SrIn3Ga in I4mm by r2SCAN → plasma frequency 4.21 eV, rms Fermi velocity 9.40 ×10⁵ m/s, resistivity times mean free path 27.9 ×10⁻¹⁶ Ω m², lowest plasma frequency 2.79 eV, highest plasma frequency 4.77 eV, resistivity times mean free path along best axis 22.4 ×10⁻¹⁶ Ω m²
YZnGa5 in P4/mmm by r2SCAN → plasma frequency 6.22 eV, rms Fermi velocity 10.1 ×10⁵ m/s, resistivity times mean free path 14.0 ×10⁻¹⁶ Ω m², lowest plasma frequency 5.97 eV, highest plasma frequency 6.34 eV, resistivity times mean free path along best axis 13.5 ×10⁻¹⁶ Ω m²
cubic AgPdTe in No. 216 by r2SCAN → plasma frequency 5.35 eV, rms Fermi velocity 7.07 ×10⁵ m/s, resistivity times mean free path 12.3 ×10⁻¹⁶ Ω m²
monoclinic Y<sub>6</sub>C<sub>3</sub>Cl<sub>5</sub> in No. 12 by r2SCAN → plasma frequency 2.09 eV, rms Fermi velocity 4.66 ×10⁵ m/s, resistivity times mean free path 54.4 ×10⁻¹⁶ Ω m², lowest plasma frequency 0.64 eV, highest plasma frequency 2.77 eV, resistivity times mean free path along best axis 30.3 ×10⁻¹⁶ Ω m²
tetragonal TiTaNb<sub>2</sub> in No. 123 by r2SCAN → plasma frequency 6.57 eV, rms Fermi velocity 4.26 ×10⁵ m/s, resistivity times mean free path 5.28 ×10⁻¹⁶ Ω m², lowest plasma frequency 6.45 eV, highest plasma frequency 6.82 eV, resistivity times mean free path along best axis 4.95 ×10⁻¹⁶ Ω m²
rhombohedral RhPd<sub>2</sub>Ag in No. 166 by r2SCAN → plasma frequency 6.24 eV, rms Fermi velocity 4.87 ×10⁵ m/s, resistivity times mean free path 7.62 ×10⁻¹⁶ Ω m², lowest plasma frequency 5.45 eV, highest plasma frequency 6.60 eV, resistivity times mean free path along best axis 6.57 ×10⁻¹⁶ Ω m²
orthorhombic Sr<sub>3</sub>Pd<sub>3</sub>Zn in No. 63 by r2SCAN → plasma frequency 3.19 eV, rms Fermi velocity 4.95 ×10⁵ m/s, resistivity times mean free path 25.2 ×10⁻¹⁶ Ω m², lowest plasma frequency 3.01 eV, highest plasma frequency 3.45 eV, resistivity times mean free path along best axis 23.0 ×10⁻¹⁶ Ω m²
trigonal AuNb<sub>2</sub>S<sub>4</sub> in No. 156 by r²SCAN+rVV10 → plasma frequency 2.41 eV, rms Fermi velocity 3.34 ×10⁵ m/s, resistivity times mean free path 28.7 ×10⁻¹⁶ Ω m², lowest plasma frequency 0.54 eV, highest plasma frequency 2.93 eV, resistivity times mean free path along best axis 19.5 ×10⁻¹⁶ Ω m²
hexagonal Sc<sub>2</sub>WB<sub>6</sub> in No. 191 by r2SCAN → plasma frequency 3.74 eV, rms Fermi velocity 6.89 ×10⁵ m/s, resistivity times mean free path 24.8 ×10⁻¹⁶ Ω m², lowest plasma frequency 3.59 eV, highest plasma frequency 3.81 eV, resistivity times mean free path along best axis 24.2 ×10⁻¹⁶ Ω m²
tetragonal MnPt<sub>9</sub>Al<sub>2</sub> in No. 123 by r2SCAN → plasma frequency 4.55 eV, rms Fermi velocity 3.88 ×10⁵ m/s, resistivity times mean free path 10.2 ×10⁻¹⁶ Ω m², lowest plasma frequency 3.89 eV, highest plasma frequency 4.85 eV, resistivity times mean free path along best axis 9.13 ×10⁻¹⁶ Ω m²
tetragonal TiNbSi<sub>2</sub>Sb<sub>2</sub> in No. 99 by r2SCAN → plasma frequency 2.97 eV, rms Fermi velocity 4.46 ×10⁵ m/s, resistivity times mean free path 25.5 ×10⁻¹⁶ Ω m², lowest plasma frequency 1.93 eV, highest plasma frequency 3.38 eV, resistivity times mean free path along best axis 20.2 ×10⁻¹⁶ Ω m²
monoclinic NbWMo<sub>4</sub> in No. 12 by r2SCAN → plasma frequency 7.20 eV, rms Fermi velocity 8.31 ×10⁵ m/s, resistivity times mean free path 8.33 ×10⁻¹⁶ Ω m², lowest plasma frequency 6.93 eV, highest plasma frequency 7.33 eV, resistivity times mean free path along best axis 8.17 ×10⁻¹⁶ Ω m²
orthorhombic TiV<sub>14</sub>Cr in No. 65 by r2SCAN → plasma frequency 4.77 eV, rms Fermi velocity 2.91 ×10⁵ m/s, resistivity times mean free path 7.04 ×10⁻¹⁶ Ω m², lowest plasma frequency 3.83 eV, highest plasma frequency 5.94 eV, resistivity times mean free path along best axis 4.47 ×10⁻¹⁶ Ω m²
tetragonal Pr<sub>2</sub>Re<sub>3</sub>Si<sub>5</sub> in No. 128 by r2SCAN → plasma frequency 1.69 eV, rms Fermi velocity 2.28 ×10⁵ m/s, resistivity times mean free path 41.7 ×10⁻¹⁶ Ω m², lowest plasma frequency 1.13 eV, highest plasma frequency 2.46 eV, resistivity times mean free path along best axis 20.4 ×10⁻¹⁶ Ω m²
tetragonal Ca<sub>2</sub>Ir<sub>2</sub>GeSi in No. 99 by r2SCAN → plasma frequency 3.65 eV, rms Fermi velocity 4.57 ×10⁵ m/s, resistivity times mean free path 17.5 ×10⁻¹⁶ Ω m², lowest plasma frequency 3.48 eV, highest plasma frequency 3.74 eV, resistivity times mean free path along best axis 16.6 ×10⁻¹⁶ Ω m²
hexagonal CaHf<sub>3</sub>N<sub>4</sub> in No. 194 by r2SCAN → plasma frequency 4.63 eV, rms Fermi velocity 7.00 ×10⁵ m/s, resistivity times mean free path 16.8 ×10⁻¹⁶ Ω m², lowest plasma frequency 3.79 eV, highest plasma frequency 4.99 eV, resistivity times mean free path along best axis 14.4 ×10⁻¹⁶ Ω m²
tetragonal Y<sub>2</sub>FeAu in No. 123 by r2SCAN → plasma frequency 3.36 eV, rms Fermi velocity 3.47 ×10⁵ m/s, resistivity times mean free path 18.2 ×10⁻¹⁶ Ω m², lowest plasma frequency 2.30 eV, highest plasma frequency 3.79 eV, resistivity times mean free path along best axis 14.9 ×10⁻¹⁶ Ω m²
NaPu2F6 in I4/mmm by r²SCAN+U → plasma frequency 0.78 eV, rms Fermi velocity 0.74 ×10⁵ m/s, resistivity times mean free path 62.2 ×10⁻¹⁶ Ω m², lowest plasma frequency 0.00 eV, highest plasma frequency 0.96 eV, resistivity times mean free path along best axis 41.5 ×10⁻¹⁶ Ω m²
Nb12CuSn3 in Pmmm by r2SCAN → plasma frequency 2.60 eV, rms Fermi velocity 1.96 ×10⁵ m/s, resistivity times mean free path 15.5 ×10⁻¹⁶ Ω m², lowest plasma frequency 2.44 eV, highest plasma frequency 2.79 eV, resistivity times mean free path along best axis 14.1 ×10⁻¹⁶ Ω m²
PdCu2Ag in Fm-3m by r2SCAN → plasma frequency 6.78 eV, rms Fermi velocity 9.37 ×10⁵ m/s, resistivity times mean free path 10.3 ×10⁻¹⁶ Ω m²
tetragonal Ca<sub>2</sub>Au<sub>2</sub>Pb in No. 127 by r2SCAN → plasma frequency 5.15 eV, rms Fermi velocity 8.44 ×10⁵ m/s, resistivity times mean free path 16.5 ×10⁻¹⁶ Ω m², lowest plasma frequency 4.62 eV, highest plasma frequency 6.08 eV, resistivity times mean free path along best axis 12.2 ×10⁻¹⁶ Ω m²
tetragonal Ca<sub>9</sub>In<sub>4</sub>H in No. 87 by r2SCAN → plasma frequency 1.81 eV, rms Fermi velocity 2.30 ×10⁵ m/s, resistivity times mean free path 37.7 ×10⁻¹⁶ Ω m², lowest plasma frequency 1.56 eV, highest plasma frequency 1.92 eV, resistivity times mean free path along best axis 34.5 ×10⁻¹⁶ Ω m²
WAlB MAB phase by r2SCAN → plasma frequency 3.39 eV, rms Fermi velocity 5.29 ×10⁵ m/s, resistivity times mean free path 24.1 ×10⁻¹⁶ Ω m², lowest plasma frequency 2.19 eV, highest plasma frequency 4.28 eV, resistivity times mean free path along best axis 15.6 ×10⁻¹⁶ Ω m²
orthorhombic NiSnS in No. 29 by r2SCAN → plasma frequency 0.84 eV, rms Fermi velocity 2.15 ×10⁵ m/s, resistivity times mean free path 157 ×10⁻¹⁶ Ω m², lowest plasma frequency 0.63 eV, highest plasma frequency 1.03 eV, resistivity times mean free path along best axis 111 ×10⁻¹⁶ Ω m²